Computed values

MnCoFe2 (P4/mmm), 1 + 1 superlattice by r2SCAN (remark: doubtful: it includes the strain energy of another functional's geometry) -> formation energy 0.07 eV/atom
CaCoAuGe2 (I-4m2, #119) by PET-OMat-S (machine-learned potential) -> elastic constant C44 33.99 GPa, highest zone-centre vibration of the computed cell 220.3 cm⁻¹, Poisson's ratio (Hill average) 0.325, longitudinal speed of sound in a polycrystal 3.914 km/s, transverse speed of sound in a polycrystal 1.993 km/s, elastic Debye temperature 249.9 K
lithium niobate-type ZnGeO3 by HSE06 -> calculated band gap 3.63 eV
Ta2WAl (P4/mmm, #123) by r2SCAN+SOC -> volume 16.8 Å³/atom
HfSn2 (Cmcm) by r2SCAN -> lattice constant a 4.128 Å, lattice constant b 15.68 Å, lattice constant c 4.202 Å, density 10.16 g/cm³, mean distance to the nearest neighbour 2.969 Å, mean distance from Sn to its 12 nearest neighbours 3.219 Å
BSe, sheet, two layers, parallel, Se over Se by LDA -> ionization potential 5.76 eV
Hf2OsAl3 (P63/mmc) by LDA -> density of states within about 0.4 eV of the Fermi level 0.655 states/eV per atom
BaCaMg4Sb4 (Cmme), 2 + 2 superlattice by HSE06 -> median energy of the optical transitions 3.587 eV
Ba2Sr2SbBiO (Cm, #8), 2:2 superlattice by DSH -> calculated band gap 1.43 eV
SnPbSb2O4ICl (Cm, #8), 2:2 superlattice by MACE-MPA-0 (machine-learned potential) -> formation energy -1.33 eV/atom
ordered Si0.5Ge0.5O2 (I-4, #82), 1:1 superlattice by HSE06 -> volume 15.8 Å³/atom
Fe6Sc2N (P4/mmm, #123) by HSE06 -> magnetic moment 1.40 μB/atom
Mn2Cu5Ni5 (Pmm2, #25), 1:1 superlattice by MACE-MPA-0 (machine-learned potential) (remark: not the ground state) -> shear modulus (Hill average) 56.02 GPa, Young's modulus (Hill average) 148.5 GPa, Poisson's ratio (Hill average) 0.326, longitudinal speed of sound in a polycrystal 5.070 km/s, transverse speed of sound in a polycrystal 2.578 km/s, elastic Debye temperature 377.4 K
Zr2TeSe (Pmc21) by vdW-DF-cx -> density of states within about 0.4 eV of the Fermi level 0.440 states/eV per atom
Co4Ag2AlSn (P4/mmm, #123), 2:2 superlattice by LDA -> magnetic moment 0.31 μB/atom
A15 Ta3Au (Pm-3n, #223) by HSE06 -> density of states within about 0.4 eV of the Fermi level 0.909 states/eV per atom
Ru2P2SeS (Pc, #7), 2:2 superlattice by r2SCAN -> volume 15.7 Å³/atom
BaMg2AuCd (I4mm, #107) by SevenNet-0 (machine-learned potential) (remark: doubtful: it relaxed to a cell whose proportions differ from the given one's by over 8%) -> bulk modulus 36 GPa
TiCo2Pt (P4/mmm, #123) by HSE06 (remark: doubtful) -> magnetic moment 0.48 μB/atom
Ti3Sn (Pm-3m, #221) by TPSS (remark: doubtful: it includes the strain energy of another functional's geometry) -> formation energy -0.32 eV/atom
AuSF (C2/m) by LDA -> density of states within about 0.4 eV of the Fermi level 0.512 states/eV per atom
Ca2Mg4Se3S3 (P2/c), 2 + 2 superlattice by HSE06 (remark: doubtful) -> electron effective mass 0.42 m_e
NdPt2SiGe (I4mm, #107), 1:1 superlattice by r2SCAN -> density of states within about 0.4 eV of the Fermi level 1.162 states/eV per atom, spin polarisation near the Fermi level 47.33 %, largest spin moment on one atom 3.019 μB
B2AsP (P-4m2, #115), 1:1 superlattice by MGGAC (remark: doubtful) -> electron effective mass 0.30 m_e
TaTiSi4 (P2/c, #13), 2:2 superlattice by PBEsol -> density of states within about 0.4 eV of the Fermi level 0.286 states/eV per atom, shear modulus (Hill average) 129.0 GPa, Young's modulus (Hill average) 310.4 GPa, Poisson's ratio (Hill average) 0.203, longitudinal speed of sound in a polycrystal 7.173 km/s, transverse speed of sound in a polycrystal 4.380 km/s
cubic CaGeO3 perovskite by HSE06 -> calculated band gap 2.81 eV
CeSnO4 (R-3m, #166), 1:1 superlattice by HSE06 -> shear modulus (Hill average) 65.82 GPa, Young's modulus (Hill average) 179.2 GPa, Poisson's ratio (Hill average) 0.362, longitudinal speed of sound in a polycrystal 6.380 km/s, transverse speed of sound in a polycrystal 2.971 km/s, elastic Debye temperature 435.3 K
Nb2Co4AlGa (P4/mmm, #123), 1:1 superlattice by WC -> formation energy -0.41 eV/atom
Ag2AlGaO4 (R-3m, #166), 2:2 superlattice by r2SCAN -> calculated band gap 1.38 eV
CeGdNiZn3 (Pmm2, #25), 1:1 superlattice by PET-OMat-S (machine-learned potential) -> shear modulus (Hill average) 25.08 GPa, Young's modulus (Hill average) 66.05 GPa, highest zone-centre vibration of the computed cell 205.5 cm⁻¹, Poisson's ratio (Hill average) 0.317, longitudinal speed of sound in a polycrystal 3.503 km/s, transverse speed of sound in a polycrystal 1.814 km/s
NbSeS (P3m1), 3 + 3 superlattice by r2SCAN+D3(BJ) -> density of states within about 0.4 eV of the Fermi level 0.532 states/eV per atom
CrP (P6_3/mmc, #194) by HSE06 -> calculated band gap 0.00 eV